Calculated properties

Task: estimate the r2SCAN+rVV10 result for the reaction Ru(EtCp)2 → C14H17Ru* + H* (by C-H scission; Ru(EtCp)2 = bis(ethylcyclopentadienyl)ruthenium) at a full inhibitor layer of trimethoxy(propyl)silane (bound by Si(nPr)(OMe)3 → SiC5H13O2* + CH2O* + ½ H2; 2.0 per nm²), less one molecule per cell, on W (110), bare (surface cell area 1.48 nm²) (remark: the reference layer relaxed to a lower form).
Answer: Bader charge of the reacting W atom at the transition state 0.35 e, Bader charge of the reacting C atom at the transition state -0.41 e and Bader charge of the reacting H atom at the transition state -0.11 e